Calculated properties

Formula	Space group	System	Functional	V/N [Å^3/atom]
HfTiNi2W2 intermetallic	#44	-	HSE06	15.4
Ru2RhAl3 intermetallic	#123	-	optB88-vdW	13.5
Sc3Ni2Hg intermetallic	#123	-	r2SCAN	17.5
scandium selenide ScSe2	#2	-	PET-OMat-S (machine-learned potential)	24.9
Au2AgIn2Sn intermetallic	#115	-1.5% biaxial strain parallel to (001)	r2SCAN	23.0
Cs2BaCl4	I4/mmm	-	r2SCAN	44.5
Pb5 S1 Se2 Te2	#107	-	PET-OMAD-S (machine-learned potential)	30.1
S2 Se2 Te1 Ti1	#2	+3.6% biaxial strain parallel to (100)	optPBE-vdW	26.2
vanadium tantalum carbide VTaC	#160	-	PBEsol	12.3
cadmium tin zinc telluride CdSnZn2Te4	#82	-	PBEsol	33.1
Ba2 Ca4 Ge1 Si3 Sr2	#107	-	GAM	33.5
As3PO4F4	P1	-	r²SCAN+D3(BJ)	16.1